Within PBE, the (110) surface of HfZrCrN3 (I4mm) (4.5 Å film) is found to have a work function of 2.65 eV. Within r2SCAN, SnSi2CGe2 (Cm) is found to have a lattice constant a of 16.66 Å, a lattice constant b of 3.733 Å, a lattice constant c of 7.606 Å, a density of 4.787 g/cm³, a mean distance to the nearest neighbour of 2.222 Å and a β of the conventional cell of 103.0 °. Co2BeSi (110) (Fm-3m, cubic) (film 9.4 angstroms in thickness) was studied in PBEsol, where its density of states within about 0.2 eV of the Fermi level equals 0.541 states/eV per atom. A (0001) film of SnMg3 (~10 Å thick, outermost Mg replaced by Cd) was studied in r2SCAN, where its work function equals 3.94 eV. A (100) film of TaPO5 (ca. 10 Å thick, in the ordered crystal's own setting, outermost O sites occupied by Se) was studied in PBE, where its ionization energy equals 5.34 eV. A sheet of ordered InSe0.5S0.5 (R3m, rhombohedral) (number of layers: 2) was studied in PBE+D3(BJ), where its cleavage energy equals 0.31 J/m2. BiY3O4Se2 (Amm2, orthorhombic) was studied in TPSS, where its mean electron effective mass equals 0.91 m_e. ordered MnS0.5Te0.5 (11-20) (R3m, rhombohedral) (film 8.3 angstroms in thickness) was studied in PBE, where its net magnetic moment equals 2.48 μB/atom. Within r2SCAN, ordered Hf0.5Ti0.5Si (110) (P21/m, monoclinic) (film 6.0 angstroms in thickness) (remark: doubtful: it includes the strain energy of another functional's geometry) is found to have a surface energy of 2.16 J/m2. B19 IrW (100) (film 11.1 angstroms in thickness) was studied in r2SCAN, where its density of states within about 0.2 eV of the Fermi level equals 0.688 states/eV per atom. Pd3Ru (Pm-3m, cubic) was studied in PET-OMAD-S (machine-learned potential), where its transverse speed of sound in a polycrystal equals 2.841 km/s and its elastic Debye temperature equals 390.6 K. Within r2SCAN+rVV10, a neutral Ni-site vacancy in Ni3Sn-type Ni3Zr (24-atom simulation cell, Ni-rich chemical potentials) (remark: doubtful: it includes the strain energy of another functional's geometry) is found to have a formation energy of 1.74 eV. alpha-quartz GeO2 (0001) (film 7.5 angstroms in thickness) was studied in LDA, where its ionization energy equals 8.47 eV. Al3CoTi2 (P4mm, tetragonal) was studied in PBEsol, where its lowest optical phonon at the zone centre (negative if imaginary) equals 119.4 cm⁻¹. Within PBE, a neutral Si vacancy in tetragonal WSi2 (I4/mmm) (27-atom cell, Si-rich) is found to have a formation energy of 2.47 eV. A neutral Se interstitial in TiSSe (P3m1) (27-atom cell) was studied in r2SCAN+rVV10, where its density of states within about 0.4 eV of the Fermi level equals 0.367 states/eV per atom.